HSE06 on r²SCAN+rVV10 geometries gives Lu:Hf0.5Zr0.5O2 in the antipolar Pbca phase, 6.25 cation% Lu, with compensating V_O on 1.56% of O sites (on a (111) polar-phase template at +2% epitaxial strain, in its own energetically favored orientation, one Hf15Zr15Lu2O63 quasirandom configuration) (remark: not checked against measurements) a theoretical E_gap (counting any defect levels) of 5.16 eV.

TASK predicts that In on Al's site near the interface of amorphous Al2O3 on amorphous InGa3Zn2O8 (2.3 Å into the amorphous Al2O3 from interface 2, at a site bonded to 4 O) (remark: one site in one model; one charge is only metastable; the glass itself may hold the carrier; the same calculation in HSE06 missed its lab check) has a thermodynamic charge-state transition energy (+1/0) measured from the valence band top of amorphous InGa3Zn2O8 of 0.14 eV.

r2SCAN predicts that Br migration by the interstitial mechanism in rutile GeO2 (space group P42/mnm) (path: the lowest for long-range travel along one line, charge +1) (remark: not checked against measurements) has a lowest principal component of the activation elastic dipole tensor, transition state minus the orientation average of the ground state (positive if the crystal expands) of -12.7 eV, a second-largest eigenvalue of the migration dipole tensor P_sad − ⟨Pgs⟩, ground state averaged over its orientations, positive sign for dilation of -0.9 eV and a largest principal value of the saddle-point elastic dipole tensor relative to the orientationally averaged ground-state dipole tensor (positive for lattice expansion) of 8.9 eV.

transition-state theory on r²SCAN+rVV10 with PBEsol's prefactor predicts that a Bi monomer on Ru(10-10) (remark: this method missed its lab check on barriers; the slab's magnetism may be an artefact) has a hopping rate per path in the second easiest direction at 25 °C of 8.9e-08 s⁻¹, a hopping rate per path in the second easiest direction at 100 °C of 0.00064 s⁻¹, a hopping rate per path in the second easiest direction at 250 °C of 16 s⁻¹ and a hopping rate per path in the second easiest direction at 400 °C of 4400 s⁻¹.

PBEsol on HSE06 geometries gives C on O's site next to a vacancy of O in HfO2 (space group Pca21) (charge +1, spin 1/2, on the O site with 4 Hf at a mean 2.18 Å and the O site with 4 Hf at a mean 2.18 Å, about C1 symmetry, nucleus: Hf with 6 O at 1.99 to 2.84 Å and 1 C at 2.15 Å, 2.15 Å from the atom with the most spin) (remark: this charge is never the stable one; the electron may be partly the host's own; the isotropic part lacks core polarization) a ¹⁷⁷Hf isotropic hyperfine parameter a_iso of -10.6 MHz and a ¹⁷⁷Hf dipolar HFC A_dip (A∥ = A_iso + 2A_dip) of -0.82 MHz.

r²SCAN ΔSCF gives an aluminum-on-lanthanum substitution adjacent to an oxygen vacancy defect in hexagonal La2O3 (space group No. 164) (charge +2, on the O site with 6 La at 2.73 Å and the O site with 4 La at 2.37 to 2.45 Å, atom: O with 1 Al at 1.81 Å and 3 La at 2.38 to 2.43 Å, 1.8 Å from the defect) (remark: such values missed their lab check) an O 1s core-level shift relative to the same site in the perfect crystal of 0.84 eV, an O 1s BE shift referenced to the mean over O sites in the pristine host of 0.97 eV, an initial-state component of the oxygen 1s XPS chemical shift, referenced to the same crystallographic site in the defect-free host of 0.43 eV and a core-hole screening component of the oxygen 1s XPS chemical shift vs. the same crystallographic site in the defect-free crystal of 0.41 eV.

r²SCAN on r²SCAN+rVV10 geometries predicts that 2H-MoSe2 (P63/mmc) with Te on 1% of the Se sites (3.2×10²⁰ cm⁻³) (bulk layered crystal, periodic array of neutral dopants, at the undoped r2SCAN+rVV10 lattice, no spin-orbit coupling) (remark: not checked against measurements) has a number of delocalized host-band carriers per dopant atom of 0.00.

DLPNO-CCSD(T)/CBS//B3LYP-D4 plus ωB97M-V/SMD solvation gives the reaction SiH2(NH2)-SiH3 + HF2⁻ in water that cleaves the Si-Si bond (cluster model of Si-rich nitride) (3 additional explicit H₂O, etchant at 1 mol L⁻¹, associative reaction path) (remark: this method missed its lab check) a G(Int3) − G(separated reactants) at 25 °C (Int3: bond cleaved, new group on the centre) of -2.5 kJ mol⁻¹, a free energy of the H-transfer transition state TS4 relative to the isolated reactants at 25 °C of 17.8 kJ mol⁻¹ and a relative free energy of the product complex (PC) at 25 °C, with the sum of the isolated reactants set to zero of -123.6 kJ mol⁻¹.

r2SCAN predicts that Zn-site Hg at an a+c mixed threading dislocation (TMD) in ZnO (space group No. 186) (b = 1/3⟨11-23⟩, line direction [0001], slip plane (1-100), lowest-energy core found, one defect every 10.4 Å along the line) has a nearest-neighbor distance of Hg at the dislocation core, charge state 0 of 2.17 angstrom, a Löwdin atomic charge of Hg at the dislocation core (defect charge state 0) of 1.24 e, a distance r from the core center, most stable site, charge state 0 of 4.8 angstrom and a Voronoi excess volume, before segregation, of its most favourable core site at charge 0 of 7.2 %.

r²SCAN-D4/SMD//B3LYP-D4 predicts that the aqueous cleavage of the Si-O bond of Si(OH)3-OB(OH)3⁻ (a cluster model of borosilicate glass) by water (helped by NH3) (3 additional explicit H₂O, etchant at 1 mol L⁻¹, associative reaction path) (remark: this method missed its lab check) has an effective activation Gibbs energy at 25 °C (maximum rise above the lowest preceding minimum, reactants included) of 50.3 kJ mol⁻¹ and a decadic logarithm of the Eyring–Polanyi rate per bond in s⁻¹ at 25 °C with etchant at 1 mol dm⁻³ of 4.0.

HISS predicts that a nitrogen-on-oxygen substitution in rocksalt MgO (M_tot = 1 μ_B at q = 0, M_tot = 0 μ_B at q = -1) (remark: this method missed its lab check) has an acceptor ionization energy (0/−) of 3.16 eV and a (0/−) CTL below the CBM of 4.65 eV.

r²SCAN+rVV10 gives (Ca, Zr) co-substituted perovskite BaTiO3 (6 Ca on Ba sites and 6 Zr on Ti sites per 8 formula units) (one SQS, stress-free, space group Cc) (remark: not checked against measurements) an average Ti bond length of 1.932 angstrom, a min. Ti bond length of 1.809 angstrom, an effective coordination number of Ti of 4.9, a maximum displacement d_max of Ti from its ideal site of 0.24 angstrom and a maximum displacement d_max of O from its ideal site of 0.68 angstrom.

PBE0-D3(BJ)//ωB97X-D3(BJ) gives the dissociation of gaseous Cr(CO)4(OH2) into Cr(CO)4 and H2O (remark: not checked against measurements) a ΔE_diss(0 K) of 1.02 eV.

r²SCAN molecular dynamics predicts that the recoil ejection of Cu from the surface of initially clean Cu(111) surface with H at a coverage of 9.1 × 10¹⁴ cm⁻² (Cu launched straight out along the surface normal, E_recoil = 5.27 eV, 9×Cu-Cu + 2×Cu-H bonds, 0.93 Å under the highest atom, A = 0.66 nm², T = 0 K, one run) has a spin moment inside the atomic spheres of the copper at 13.99 fs of 0.00 Bohr magnetons, a spin moment inside the atomic spheres of the copper at 27.19 fs of 0.00 Bohr magnetons, a spin moment inside the atomic spheres of the copper at 40.39 fs of 0.00 Bohr magnetons, a spin moment inside the atomic spheres of the copper at 55.79 fs of 0.00 Bohr magnetons, a spin moment inside the atomic spheres of the copper at 73.39 fs of 0.00 Bohr magnetons and a spin moment inside the atomic spheres of the copper at 97.59 fs of 0.00 Bohr magnetons.

r²SCAN+rVV10//rev-vdW-DF2 gives the reaction HI* → H* + I* on Si-terminated CoSi2(111) (remark: the same calculation in rev-vdW-DF2 missed its lab check; probably too high; no saddle, as the path falls straight to the products) a proposed-path barrier height above the adsorbed initial state of 0.08 eV and a barrier along the proposed path, relative to the gas-phase reactant of -0.20 eV.

LC-ωPBE-D3(BJ)/SMD//B3LYP-D4 with no outer waters gives the aqueous conversion of [Cu(NH3)3(H2O)3]³⁺ (octahedral, singlet) to [Cu(NH3)3(H2O)2]³⁺ (square pyramidal, singlet) (balanced by liquid water) (remark: not checked against measurements) a standard-state Gibbs free energy change (25 °C) of 3.3 kJ mol⁻¹.

ωB97X-D3(BJ) gives an intermediate of the gas-phase silylation Rh(Me-amd)(CO)2 + Si2H6 → Rh(SiH3)(CO)2 + SiH3N(C(CH3)(NCH3))(CH3) (singlet, whose only reacting bonds are the old Rh-N and the new Rh-Si; Me-amd: N,N'-dimethylacetamidinate) a separation of the silicon and nitrogen atoms between which the reaction forms a bond of 2.76 angstrom and a bond order (Mayer) of the Si–N bond formed on going from reactants to products of 0.05.

r2SCAN predicts that a Ga atom (neighbours O at 1.84, 1.85, 1.90 and 1.92 Å; nearest metal Ga at 2.95 Å; 1.72 Å from the defect) at an O vacancy (charge +2; the missing O was bonded to 3 Ga; nearest metals Ga at 1.7 Å, Ga at 2.1 Å, Ga at 2.8 Å, Ga at 3.1 Å and Ga at 3.6 Å) in glassy Ga2O3 (remark: not checked against measurements; a learned potential made the glass; includes a lasting rearrangement of the glass; without the cell's charged background, about 0.2 eV higher per unit of positive charge; with the core hole its sign may differ) has an initial-state Ga 1s binding energy relative to the average for gallium in the defect-free film of 1.24 eV and a Ga 1s binding energy shift in the initial-state approximation, relative to the same atom without the defect of 0.91 eV.

harmonic transition-state theory on optB88-vdW//rev-vdW-DF2 gives chlorine-assisted abstraction NH3* + Cl* → NH2* + HCl* on Rh(211) precovered with 5.6 Cl per nm² (A = 1.07 nm²) (remark: the same calculation in rev-vdW-DF2 missed its lab check on clean surfaces' barriers; the layer rearranges into a higher form than its reference, and a lower one may exist) a common logarithm of the rate constant of the forward reaction in s⁻¹ per site, at 200 °C and unit coverages of -2.5, a common logarithm of the rate constant of the forward reaction in s⁻¹ per site, at 300 °C and unit coverages of 0.2, a common logarithm of the rate constant of the forward reaction in s⁻¹ per site, at 400 °C and unit coverages of 2.0 and a log10(k_rev/s⁻¹) at 300 °C, per site at unit coverages of 9.4.

transition-state theory on RPBE//r²SCAN+rVV10 gives the reaction OH* + tBuOH → OtBu* + H2O (surface group's replacement) on (101) surface of α-cristobalite SiO2 with 4.9 Q³ silanols per nm² (simulation cell of area 1.63 nm²) (remark: not checked against measurements) a log10 of the first-order rate constant in s⁻¹ for barrier crossing from the adsorbed state at 100 °C of -12.8, a log10 of the first-order rate constant in s⁻¹ for barrier crossing from the adsorbed state at 200 °C of -7.4, a log10 of the first-order rate constant in s⁻¹ for barrier crossing from the adsorbed state at 300 °C of -3.9 and a log10 of the first-order rate constant in s⁻¹ for barrier crossing from the adsorbed state at 400 °C of -1.4.

one-shot HSE06 on r²SCAN+rVV10 orbitals and geometries predicts that an unsupported (10-10) nanosheet of 6 cation layers taken from the wurtzite polymorph of AlN (P6_3mc) (1 In (on Al) per 92 Å² 3×2 cell, clean faces, dopants at the film centre) (remark: not checked against measurements) has a solution energy (taking up wurtzite InN and giving off wurtzite AlN) of 0.623 eV per In.

PBE0-D3(BJ)//ωB97X-D3(BJ) gives the gas-phase ion-pair formation e⁻ + MnCp(CO)(PH3) → Mn(CO)(PH3)⁺ + Cp⁻ + e⁻ (remark: not checked against measurements; a ground state's spin is unsure) a 0 K thermochemical limit for the reaction of 7.37 eV.

one-shot HSE06 on r²SCAN+rVV10 orbitals and geometries predicts that an unsupported 5-cation-layer Hf0.5Zr0.5O2 (211) slab cleaved from the antipolar Pbca phase (indexing cell: 10.0 × 5.2 × 5.1 Å, cation order: alternating Hf/Zr planes, biaxial strain: +3%, adsorbates: none) (remark: this method missed its lab check; it may have no barrier to the lower form; only metastable; the k-mesh can miss a band edge) has an ionisation energy I from bulk Ev at the face with higher E_vac of 7.66 eV and an ionisation energy I from bulk Ev at the face with lower E_vac of 7.57 eV.

HSE06 on r²SCAN geometries predicts that silver interstitial in hydrogenated SiCN glass, 21 at.% hydrogen (net charge +1, mean of the cells) (remark: not checked against measurements; the glass is a bond-switching model; the guest binds to a flaw of the glass in some cells) has an energy barrier to migrate 10 Å from the most stable site of 1.75 eV.